First-principles data

r2SCAN with HSE06's shift predicts that a-Ta–Hf–O (21.4 at.% Ta, 8.3 at.% Hf and 70.2 at.% O) (remark: a learned potential made the glass) has a computed band gap energy by the Tauc method of 4.63 eV and a n (λ = 633 nm) of 2.117.
r2SCAN with HSE06's shift predicts that amorphous Hf83Sr9Si8 oxynitride with 47% N (remark: a learned potential made the glass) has a computed band gap energy by the Tauc method of 3.34 eV and a n (λ = 633 nm) of 2.357.
r2SCAN with HSE06's shift predicts that a-Si–Ca–O (28.1 at.% Si, 7.9 at.% Ca and 64 at.% O) (remark: a learned potential made the glass) has a computed band gap energy by the Tauc method of 6.90 eV and a n (λ = 633 nm) of 1.542.
r2SCAN+rVV10 predicts that a-Zn–Sn–O (28.8 at.% Zn, 14.2 at.% Sn and 57.1 at.% O) (remark: a learned potential made the glass) has a density of 6.112 g/cm3, a Young's modulus of 115 GPa, an average cation coordination number of 4.84, a mean nearest-neighbour bond distance of 2.028 Å and an energy of formation ΔEf of -1.66 eV per atom.
r2SCAN with HSE06's shift predicts that a-Sn–In–Ga–Zn–O (26.7 at.% Sn, 4.2 at.% In, 2.1 at.% Ga, 2.1 at.% Zn and 64.9 at.% O) (remark: a learned potential made the glass) has a computed band gap energy by the Tauc method of 2.20 eV and a n (λ = 633 nm) of 2.085.
r2SCAN predicts that amorphous Sn60Zn40 oxide (remark: a learned potential made the glass) has a static relative permittivity εr of 15.8.
r2SCAN+rVV10 gives a-Zr–Hf–Nb–O (21.2 at.% Zr, 6.8 at.% Hf, 4.6 at.% Nb and 67.4 at.% O) (remark: a learned potential made the glass) a density of 6.279 g/cm3, a Young's modulus of 138 GPa, an average cation coordination number of 6.57, a mean nearest-neighbour bond distance of 2.117 Å and an energy of formation ΔEf of -3.55 eV per atom.
r2SCAN with HSE06's shift gives a-Hf–La–Al–O (18.8 at.% Hf, 13.4 at.% La, 4 at.% Al and 63.8 at.% O) (remark: a learned potential made the glass) a computed band gap energy by the Tauc method of 5.48 eV and a n (λ = 633 nm) of 2.030.
r2SCAN gives a-Si–Al–Ge–La–O (23.4 at.% Si, 4.8 at.% Al, 4.1 at.% Ge, 2.1 at.% La and 65.5 at.% O) (remark: a learned potential made the glass) a static relative permittivity εr of 5.35.
r2SCAN+rVV10 gives amorphous Al77B23 oxynitride with 20% N (remark: a learned potential made the glass) a density of 2.902 g/cm3, a Young's modulus of 151 GPa, an average cation coordination number of 4.15, a mean nearest-neighbour bond distance of 1.763 Å and an energy of formation ΔEf of -2.65 eV per atom.
HSE06 gives a-AsTeSe (atomic ratio As:Te:Se = 24:19.8:56.2) (remark: a learned potential made the glass) a computed gap without tail states of 1.88 eV.
r2SCAN with HSE06's shift predicts that amorphous Ge19Te54Se27 (remark: a learned potential made the glass; this method failed a lab check: Tauc gap, between like materials) has a computed band gap energy by the Tauc method of 0.935 eV.